Computed values

isolated slab with 8 metal-atom layers built from bulk ferroelectric Pca21 HfO2 in the (100) orientation, polar axis [001], H2O-covered surfaces (2 H2O/25 Å² each) | one-shot HSE06 on r2SCAN+rVV10 orbitals and geometries (remark: not checked against measurements; sensitive to the arrangement of H; the k-mesh can miss a band edge) | ionisation energy (mean of both faces) 7.07 eV | electron affinity (mean of both faces) 0.77 eV | theoretical band gap (counting any surface states) 6.3 eV
clean m-ZrO2(-111), ligand transfer O* + Hacnac → O-H* + acnac* (acnac = 4-iminopent-2-en-2-olate), which hands acnac to a top Zr atom (originally bonded to 6 O), surface unit cell of 1.33 nm² | ωB97M-V//r2SCAN+rVV10 (remark: not checked against measurements; the barrier may be largely the molecule's release from another site) | activation barrier (from the adsorbed state) 0.49 eV | transition-state energy (relative to the separated reactants) -1.71 eV | reverse barrier 0.60 eV
(3 NH2 + 1 NH3) per 4 top Al atoms on AlN(0001), (benzene)(1,3-cyclohexadiene)ruthenium adsorbed, 1.00 nm² surface unit cell | transition-state theory on HSE06-D3(BJ)//r2SCAN+rVV10 (remark: not checked against measurements; the polar slab has an unscreened field) | Arrhenius activation energy of molecular desorption (250 °C) 0.56 eV | log10 of the rate constant of molecular desorption in s⁻¹ (150 °C) 10.6 | log10 of the rate constant of molecular desorption in s⁻¹ (250 °C) 11.9 | log10 of the rate constant of molecular desorption in s⁻¹ (350 °C) 12.7
amorphous In-Ga-Zn oxide (In:Ga:Zn = 4:2:3), O atom (bonded to 1 In, 1 Ga and 1 Zn at 1.80 to 2.14 Å), defect-free, quenched sample 6 | LAK on r2SCAN geometries (remark: such values missed their lab check; a learned potential made the glass) | quadrupole coupling C_Q of ¹⁷O 3.66 MHz
alpha-cristobalite SiO2 (101) surface, single silanol coverage 4.9 /nm², reaction Ga-O-H* + Hf(NMe2)4 → Ga-O-Hf(NMe2)3* + HNMe2 (next cycle's ligand exchange; following O-H* + GaMe3 → O-GaMe2* + CH4 and then O-GaMe2* + H2O → O-GaMe(OH)* + CH4 and then O-GaMe(OH)* + H2O → O-Ga(OH)2* + CH4; the grafted Ga is bonded to one O and one OH of the surface), surface cell area 1.63 nm² | ωB97M-V//r2SCAN+rVV10 (remark: not checked against measurements) | reaction energy (from the separated reactants to the separated products, at the best site found) -1.68 eV
clean tungsten (110) surface, MoCl5 adsorbed on a full inhibitor layer of hexanethiol (bound by HexSH → C6H13S* + ½ H2; 6.1 per nm²), less one molecule per cell,, surface cell area 1.48 nm², p = 10 Pa | transition-state theory on r2SCAN+rVV10 (remark: not checked against measurements; each molecule is taken to wait as the bound ion; it binds more strongly between the inhibitors; the adsorbed precursor is ionized, so this holds only at about one per cell; the reference layer relaxed to a lower form; with estimated vibrations) | log10 of the equilibrium fractional coverage by the intact molecule, ignoring reactions (400 °C) -0.5
TiO2 in the rutile structure with La on 2 of the Ti sites and 1 O site left vacant in 8 formula units, most energetically favorable configuration examined, (101) film epitaxially constrained to the SnO2 lattice, symmetry P1 | r2SCAN+rVV10 (remark: not checked against measurements; the rutile cell is probably only metastable; the rutile cell is partly reconstructed; for one orientation of the dopants) | effective coordination number of La 6.3 | largest displacement of La from its ideal site 0.67 Å | largest displacement of O from its ideal site 0.92 Å
substitutional Ga at the Ni site 4.2 Å below the Al/Ni-terminated NiAl(110) surface | rev-vdW-DF2 | height of Ga above the clean surface's top atoms -4.07 Å | displacement of Ga from the lattice site 0.09 Å | distance from Ga to the nearest Al 2.58 Å | distance from Ga to the nearest Ni 2.77 Å | Bader charge of Ga -1.07 e | largest displacement of a host atom 0.18 Å
Al-doped HfO2/SiO2/Si(001), O atom (bonded to 2 Si at 1.60 to 1.66 Å with an angle of 165°; 1.3 Å into the amorphous SiO2 from the Si/SiO2 interface at the channel's lower face) in a stack | HSE06 ΔSCF (remark: atoms' shifts narrowly missed their lab check; one small model of the interface) | core-level O 1s binding-energy shift (relative to the mean line inside the amorphous SiO2 on the channel's upper face) 0.17 eV
amorphous In-Ga-O with In:Ga = 1:1, O atom (bonded to 2 In and 1 Ga; 2.86 Å from the defect) at an O vacancy holding one H (charge -1; as H on metal; the missing O was bonded to 3 In; nearest metals In at 1.6 Å, In at 2.1 Å, Ga at 3.1 Å, In at 3.5 Å and In at 3.6 Å) | DFT-r2SCAN (remark: not checked against measurements; a learned potential made the glass; it may ionize in a larger cell; metals trap two of the electrons, and in HSE06 such forms are almost never as stable as charge +1; without the cell's charged background, about 0.2 eV higher per unit of positive charge; with the core hole its sign may differ) | initial-state O 1s binding-energy shift (relative to its element's mean in the defect-free film) -0.37 eV | initial-state O 1s binding-energy shift (relative to the same atom without the defect) 0.09 eV
Hf on Te's site in free-standing monolayer 2H-MoTe2 | DFT-HSE06 (remark: the same atoms are lower as another defect; such values missed their lab check) | transition level above valence band (0/-1) 1.39 eV | transition level below conduction band (0/-1) 0.18 eV | transition level relative to the vacuum level (0/-1) -3.82 eV
N at the Σ13 (431)[-111] symmetric tilt grain boundary in fcc Cu, interstitial, 3.07 solute atoms per nm² | r2SCAN + Landauer transport (remark: this method missed its lab check on pure metals' clean boundaries; the solute changed the boundary's structure; may not be converged) | specific resistance added to the clean boundary's 0.437 fΩ m² | specific resistance 0.579 fΩ m² | mean electron reflection probability 40.1 % | Landauer conductance per area 0.6926 ×10¹⁵ S/m²
Si2Cl6 adsorbed on hydroxylated wurtzite ZnO(10-10), with 3.0 terminal OH, 3.0 bridging OH and 3.0 H2O per nm², coverage 0.75 per nm², intact | r2SCAN+rVV10 (remark: at best metastable, as a reacted form is lower in r2SCAN+rVV10; a bond of the surface opens) | deformation energy of the surface 2.41 eV | deformation energy of the adsorbate 2.36 eV | interaction energy of the deformed adsorbate and surface -6.07 eV | nonlocal dispersion term of the adsorption energy -0.69 eV
Mo(CO)6 adsorbed on silicon (100)-(2×1) with one OH and one H on every dimer, the OH groups lined up on the same side of the row, 0.85 intact molecules per nm² | r2SCAN+rVV10 | shortest nonbonded distance from adsorbate O to surface Si 3.13 Å
reaction Al(N(CH3)2)2(CH3)* → Al(N(CH3)2)(CH3)* + N(CH3)2* on Al-terminated Al3Ta(110) | rev-vdW-DF2 (remark: this method missed its lab check) | activation barrier from the adsorbed reactant 0.86 eV | energy of the transition state relative to the gas-phase reactant -2.02 eV
gas-phase ion-pair formation e⁻ + InMe(NH2)2 → In(NH2)2⁺ + CH3⁻ + e⁻ | CCSD(T)//ωB97X-D3(BJ) (remark: not checked against measurements) | thermochemical threshold energy at 0 K 9.39 eV